Calculated properties

the dissociation of adsorbed H2 into 2 H adatoms on Ru(0001) at an acetylacetonate coverage of 1.9 nm⁻² (1.59 nm² cell, acac: acetylacetonate) was studied in RPBE//rev-vdW-DF2 (remark: the clean surface's cell may differ in width), where its change in apparent activation energy relative to the clean surface, both measured from the gas phase equals 0.19 eV.